Computed values

crystal  symmetry  system  functional  shortest distance between the two Cu atoms [Å]
Au₅Co₃CuIn₆  Cm  short dopant–dopant distance  PBEsol  2.605
Ag₉Cu₂Ti₁₆  C2/m  short dopant–dopant distance  r2SCAN  2.607